DFT results

With HSE06, we obtain for a silicon vacancy near the interface between SiO2 and Si0.75Ge0.25(110) strained to the Si lattice (2.6 Å into the Si0.75Ge0.25 from interface 2, at a site bonded to 2 Ge + 2 Si) (remark: one site in one model) a net magnetic moment (spin only) in charge state -1 of 1 Bohr magnetons, a shortest distance between Si atoms on opposite sides of the vacancy, charge state -1 of 2.67 angstrom and a highest Hirshfeld atomic spin density, on Ge, q = -1 of 0.37 Bohr magnetons.
Calculations on V_O with added S near the a-HfO2/a-InGaZnO4 interface (0.0 Å into the amorphous HfO2 from interface 1) with HSE06 (remark: one site in one model) yield a net magnetic moment (spin only) in charge state +3 of 1 Bohr magnetons, a closest-neighbor bond length of the S atom, to O, charge state +3 of 1.569 angstrom, a net atomic charge on the S atom from IAO population analysis, charge state +3 of 0.49 e and a highest Hirshfeld atomic spin density, on S, q = +3 of 0.61 Bohr magnetons.